rutile TiO2 (P42/mnm), Al incorporated on the Ti sublattice adjacent to H in an interstitial position (Al(Ti)–H(i)), charge -1, spin 1/2, about C1 symmetry, nucleus: Ti with 6 O at 1.97 to 2.04 Å, with the most spin by DD-PBE0 on HSE06 geometries (remark: hardly checked against measurements for such a metal; much of the isotropic part may be the PAW potential's error; the orbital term is left out, and may be large) → ⁴⁷Ti isotropic hyperfine coupling constant 21.7 MHz
antiferrodistortive TiSrO3, Al incorporated on the Ti sublattice adjacent to H in an interstitial position (Al(Ti)–H(i)), charge +1, spin 1/2, about C1 symmetry, nucleus: Ti with 6 O at 1.84 to 2.17 Å, 2.17 Å from the atom with the most spin by DD-PBE0 on HSE06 geometries (remark: some of the distortion may be the host's own) → ⁴⁷Ti isotropic hyperfine coupling constant 0.84 MHz, ⁴⁷Ti anisotropic hyperfine coupling b (A∥ = a + 2b) -0.31 MHz, ⁴⁷Ti quadrupolar coupling constant 18.0 MHz, spin density integrated over the atom's Voronoi cell -0.008 electrons